Calculated properties

compound	space group	case	theory	result	observed
simple cubic Ge	-	-	PBEsol	density of states within about 0.4 eV of the Fermi level 0.482 states/eV per atom; shear modulus (Hill average) 25.16 GPa; Young's modulus (Hill average) 68.24 GPa; elastic constant C11 170.1 GPa; elastic constant C12 33.44 GPa; elastic constant C44 10.91 GPa	Ge (Fd-3m): shear modulus 54.5 GPa (isotropic aggregate from single-crystal elastic constants); Ge (diamond, Fd-3m): Young's modulus 136 GPa (isotropic polycrystal average)
Hf₆NiSb₂	P31m	-	PBE	density of states within about 0.4 eV of the Fermi level 0.636 states/eV per atom	-
Mg₂Ni₃Ga	R3̄m	neutral Va_Ga defect, 24-atom host supercell	PBEsol	density of states within about 0.4 eV of the Fermi level 0.668 states/eV per atom	-
ScNbSi₄	I4/mmm	-	PBEsol	density of states within about 0.4 eV of the Fermi level 0.530 states/eV per atom	-
Hf₃Ti₂CN₄	R3m	-	PBEsol	density of states within about 0.4 eV of the Fermi level 0.325 states/eV per atom	-
TiN	-	P_N defect, 1 out of 16	PBE	density of states within about 0.4 eV of the Fermi level 0.434 states/eV per atom	-
Li2AuGa	F-43m	Cd substituting for Ga, 1 in 8	r²SCAN	density of states within about 0.4 eV of the Fermi level 0.283 states/eV per atom	-
La₂Zn₆SnGe₂	Amm2	-	vdW-DF2	density of states within about 0.4 eV of the Fermi level 0.309 states/eV per atom; energy of mixing from La2Zn6Ge3 and La2Zn6Sn3 in the P-62m structure 7.283 meV/atom	-